Computed values

According to r2SCAN, BaLiS3Sc (Cmcm) has a dNN(Li–S) of 2.33 Å, a dNN(Sc–S) of 2.59 Å and a dNN(Ba–S) of 3.15 Å.
At the r2SCAN+U level, Cl8Na2PbPu (P2/m) shows a dNN(Pu–Cl) of 2.60 Å, a dNN(Na–Cl) of 2.70 Å and a dNN(Pb–Cl) of 2.77 Å.
At the r2SCAN level, YMgGa6 (P4/mmm) shows a distance between nearest gallium atoms of 2.89 Å, a dNN(Mg–Ga) of 2.89 Å and a dNN(Y–Ga) of 2.97 Å.
According to r2SCAN, elpasolite F6NaRb2Sc has a dNN(Sc–F) of 2.02 Å, a dNN(Na–F) of 2.27 Å and a dNN(Rb–F) of 3.03 Å.
According to r2SCAN, SrPd2Zn2 (I4/mmm) has a dNN(Pd–Zn) of 2.55 Å and a dNN(Sr–Zn) of 3.26 Å.
At the r2SCAN level, Y3Co3Ru (Cmcm) shows a distance between nearest cobalt atoms of 2.28 Å, a dNN(Co–Ru) of 2.46 Å and a dNN(Y–Co) of 2.86 Å.
According to r2SCAN+rVV10, Br7CsSb2 (P-1) has a dNN(Sb–Br) of 2.56 Å and a dNN(Cs–Br) of 3.68 Å.
At the r2SCAN+rVV10 level, Al2Sb6Sr5 (Pnma) shows a dNN(Al–Sb) of 2.66 Å, a distance between nearest antimony atoms of 2.90 Å and a dNN(Sr–Sb) of 3.18 Å.